First-principles data

PBEsol on HSE06 geometries gives the (Sb_Si + Zn_Si) complex in elemental silicon (charge 0, spin 1/2, about Cs symmetry, nucleus: Si with 4 Si at 2.35 to 2.36 Å, 3.79 Å from the atom with the most spin, mean of 2 alike, the higher in isotropic coupling's size of 2 such) (remark: probably depends on the cell's size) a spin density integrated over the atom's Voronoi cell of 0.016 electrons. DD-PBE0 on HSE06 geometries predicts that the V_Hf defect in hafnon (hafnium orthosilicate) (charge +2, spin 1, about C2 symmetry, nucleus: Hf with 8 O at 2.04 to 2.39 Å, 2.34 Å from the atom with the most spin, mean of 2 alike) (remark: the state is in doubt) has a spin density integrated over the atom's Voronoi cell of -0.010 electrons. DD-PBE0 on HSE06 geometries predicts that the (F_O + F_i) complex in monoclinic hafnium dioxide (charge -1, spin 1/2, on the O site with 3 Hf at a mean 2.08 Å, about C1 symmetry, nucleus: Hf with 6 O at 2.12 to 2.23 Å and 2 F at 2.30 to 2.65 Å, with the most spin) has a spin density integrated over the atom's Voronoi cell of 0.298 electrons. r2SCAN on HSE06 geometries predicts that P on Si's site next to interstitial C in 4H-SiC in P63mc (4H polytype, charge 0, spin 1/2, on the hexagonal site of Si, about Cs symmetry, nucleus: Si with 4 C at 1.83 to 1.89 Å, 3.62 Å from the atom with the most spin, mean of 2 alike) has a spin density integrated over the atom's Voronoi cell of 0.004 electrons. HSE06 hybrid DFT predicts that the Pt_Si defect in α-quartz silicon dioxide in No. 154 (charge +1, spin 1/2, about C2 symmetry, nucleus: Si with 4 O at 1.59 to 1.68 Å, 3.13 Å from the atom with the most spin, mean of 2 alike) (remark: the ground state is unsure) has a spin density integrated over the atom's Voronoi cell of 0.001 electrons and a N_d↑ − N_d↓ in the atom's PAW sphere of 0.001 electrons. DD-PBE0 on HSE06 geometries gives the Ga_i defect in gallium(III) phosphide (charge +2, spin 1/2, about Td symmetry, nucleus: Ga with 4 P at 2.34 to 2.45 Å, 4.86 Å from the atom with the most spin, mean of 4 alike) a spin density integrated over the atom's Voronoi cell of 0.052 electrons. DD-PBE0 on HSE06 geometries gives Fe on Si's site in β-Si3N4 in P63/m (charge -2, spin 2, about Cs symmetry, nucleus: Si with 4 N at 1.65 to 1.76 Å, 3.02 Å from the atom with the most spin, mean of 2 alike) a spin density integrated over the atom's Voronoi cell of 0.007 electrons. HSE06 hybrid DFT gives the (V_O + V_O) complex in disilicon dinitride oxide in No. 36 (charge +1, spin 1/2, about Cs symmetry, nucleus: Si with 3 N at 1.69 to 1.70 Å, with the most spin, mean of 2 alike) (remark: this charge is never the stable one) a spin density integrated over the atom's Voronoi cell of 0.300 electrons, a s-orbital spin population in the atom's PAW sphere of 0.018 electrons, a site-projected net spin of p character (PAW sphere) of 0.056 electrons and a N_d↑ − N_d↓ in the atom's PAW sphere of 0.018 electrons. HSE06 hybrid DFT predicts that the V_Si defect in zinc-blende SiGe (an ordered alloy, charge -3, spin 1/2, about C2v symmetry, nucleus: Ge with 3 Si at 2.43 to 2.47 Å, with the most spin, mean of 2 alike) has a spin density integrated over the atom's Voronoi cell of 0.201 electrons, a s-orbital spin population in the atom's PAW sphere of 0.056 electrons and a site-projected net spin of p character (PAW sphere) of 0.077 electrons. DD-PBE0 on HSE06 geometries predicts that the Ti_Hf defect in hafnium zirconate in No. 7 (polar orthorhombic phase, Hf and Zr in alternate (001) planes, charge +1, spin 1/2, about C1 symmetry, nucleus: Hf with 7 O at 2.02 to 2.52 Å, 4.66 Å from the atom with the most spin) (remark: a lower, rearranged state exists) has a spin density integrated over the atom's Voronoi cell of 0.001 electrons.